DFT results

(101)-oriented α-cristobalite SiO₂ with a single-silanol surface concentration of 4.9 × 10¹⁴ cm⁻², F atom (bonded to Ge) of intact adsorbed GeF4, coverage 0.61 per nm²
functional: r²SCAN+rVV10
remark: at best metastable, as a reacted form is lower
bond distance R(F–Ge): 1.71 Å
height above the topmost non-hydrogen atom of the adsorbate-free surface: 3.4 Å